Computed values

* amorphous Co–Zr–Si (76 at.% Co, 12 at.% Zr and 12 at.% Si): r2SCAN (remark: a learned potential made the glass) density 8.015 g/cc, CN_avg 12.3, average distance between bonded atoms 2.589 Å, formation energy per atom -0.111 eV atom⁻¹
* amorphous InZnHfOx (In:Zn:Hf = 72:19:9): r2SCAN+rVV10 (remark: a learned potential made the glass) density 6.982 g/cc, Young's modulus E 112 GPa, average cation coordination 5.44, average distance between bonded atoms 2.130 Å, formation energy per atom -1.94 eV atom⁻¹
* amorphous SiLaTeOx (Si:La:Te = 19:11:70): r2SCAN with HSE06's shift (remark: a learned potential made the glass) calculated E_Tauc 3.84 eV, index of refraction (n) for 633 nm light 2.023
* amorphous Fe50Co40Nb10: r2SCAN (remark: a learned potential made the glass) density 8.270 g/cc, CN_avg 12.7, average distance between bonded atoms 2.602 Å, formation energy per atom 0.0817 eV atom⁻¹
* amorphous AsSe (atomic ratio As:Se = 40:60): r2SCAN (remark: a learned potential made the glass) static dielectric constant ε0 10.8
* amorphous Ge–Sb–Se–S (12 at.% Ge, 26 at.% Sb, 25 at.% Se and 37 at.% S): r2SCAN with HSE06's shift (remark: a learned potential made the glass) index of refraction (n) for 1550 nm light 2.657
* amorphous Ge–Sb–Se–S (33 at.% Ge, 28 at.% Sb, 23 at.% Se and 16 at.% S): r2SCAN+rVV10 (remark: a learned potential made the glass) density 4.824 g/cc, Young's modulus E 29.9 GPa, CN_avg 3.00, average distance between bonded atoms 2.556 Å, formation energy per atom -0.0652 eV atom⁻¹
* amorphous Hf30Sn26Zn26In18 oxide: r2SCAN with HSE06's shift (remark: a learned potential made the glass) index of refraction (n) for 633 nm light 2.045
* amorphous Si-B-O-N (cation ratio Si:B = 81:19, N/(N+O) = 0.68): r2SCAN+rVV10 (remark: a learned potential made the glass) density 2.700 g/cc, Young's modulus E 169 GPa, average cation coordination 3.79, average distance between bonded atoms 1.672 Å, formation energy per atom -1.52 eV atom⁻¹
* amorphous Si:H (5 at.% H, 2.312 g/cc): r2SCAN with HSE06's shift (remark: a learned potential made the glass; this method failed a lab check: refractive index) index of refraction (n) for 633 nm light 4.351
* amorphous LaSiZrOx (La:Si:Zr = 64:28:8): r2SCAN+rVV10 (remark: a learned potential made the glass) density 5.442 g/cc, Young's modulus E 79.3 GPa, average cation coordination 6.16, average distance between bonded atoms 2.316 Å, formation energy per atom -3.57 eV atom⁻¹
* amorphous Ge39Te50S11: r2SCAN (remark: a learned potential made the glass) static dielectric constant ε0 21.6
* amorphous InZnHfSnOx (In:Zn:Hf:Sn = 55:29:8:8): r2SCAN+rVV10 (remark: a learned potential made the glass) density 6.779 g/cc, Young's modulus E 107 GPa, average cation coordination 5.30, average distance between bonded atoms 2.107 Å, formation energy per atom -1.90 eV atom⁻¹
* amorphous AlHfSiOx (Al:Hf:Si = 40:30:30): r2SCAN+rVV10 (remark: a learned potential made the glass) density 4.900 g/cc, Young's modulus E 114 GPa, average cation coordination 4.81, average distance between bonded atoms 1.872 Å, formation energy per atom -3.27 eV atom⁻¹
* amorphous AlYHfOx (Al:Y:Hf = 82:13:5): r2SCAN+rVV10 (remark: a learned potential made the glass) density 3.935 g/cc, Young's modulus E 156 GPa, average cation coordination 4.98, average distance between bonded atoms 1.920 Å, formation energy per atom -3.35 eV atom⁻¹
* amorphous YBaOx (Y:Ba = 70:30): r2SCAN+rVV10 (remark: a learned potential made the glass) density 5.186 g/cc, Young's modulus E 80.2 GPa, average cation coordination 5.91, average distance between bonded atoms 2.415 Å, formation energy per atom -3.54 eV atom⁻¹
* amorphous Si0.57C0.43:H (7 at.% H, 2.543 g/cc): r2SCAN+rVV10 (remark: a learned potential made the glass) Young's modulus E 205 GPa, average distance between bonded atoms 1.982 Å, formation energy per atom 0.178 eV atom⁻¹, P -6.4 GPa
* amorphous Ge25As14Se55Te6: r2SCAN (remark: a learned potential made the glass) static dielectric constant ε0 11.6
* amorphous SiAlKPOx (Si:Al:K:P = 45:25:16:14): r2SCAN with HSE06's shift (remark: a learned potential made the glass) calculated E_Tauc 6.76 eV, index of refraction (n) for 633 nm light 1.479
* amorphous SnInGaSiOx (Sn:In:Ga:Si = 62:27:6:5): r2SCAN (remark: a learned potential made the glass) static dielectric constant ε0 14.5
* amorphous Sb17Ge9Se74: r2SCAN+rVV10 (remark: a learned potential made the glass) density 4.628 g/cc, Young's modulus E 15.6 GPa, CN_avg 2.39, average distance between bonded atoms 2.493 Å, formation energy per atom -0.0984 eV atom⁻¹
* amorphous Fe–Ni–B (55 at.% Fe, 35 at.% Ni and 10 at.% B): r2SCAN (remark: a learned potential made the glass) density 7.936 g/cc, CN_avg 12.2, average distance between bonded atoms 2.495 Å, formation energy per atom 0.0339 eV atom⁻¹
* amorphous NbGeLaTiOx (Nb:Ge:La:Ti = 49:23:16:12): r2SCAN+rVV10 (remark: a learned potential made the glass) density 4.643 g/cc, Young's modulus E 70.7 GPa, average cation coordination 5.57, average distance between bonded atoms 2.040 Å, formation energy per atom -2.81 eV atom⁻¹
* amorphous GePbTeOx (Ge:Pb:Te = 32:31:37): r2SCAN (remark: a learned potential made the glass) static dielectric constant ε0 16.4